Compound & Symmetry & Method & Result & expt. \\
\hline
altaite (PbTe) & - & r2SCAN & a-axis length 6.535 Å; crystal density 7.969 g/cc; avg. NN distance r$_{NN}$ 3.267 Å; minimum first-shell distance around Te 3.267 Å; distance from Te to its farthest first-shell neighbor 3.267 Å & a = 6.452 Å (cubic, 298 K), density 8.22 g/cm³ (rock-salt) \\
CdHgZnSe$_{3}$ (cadmium mercury zinc selenide) & #8 & HSE06 & ΔE$_{f}$ -0.6 eV atom⁻¹ & - \\
TiSiTa$_{2}$C$_{4}$ & #10 & PET-MAD-S 1.6 (machine-learned potential) & ΔE$_{f}$ -0.3 eV atom⁻¹ & - \\
BiTaO$_{4}$ (bismuth tantalum oxide) & #13 & PBEsol & direction-averaged optical dielectric constant 6.326; directionally averaged long-wavelength refractive index 2.515 & - \\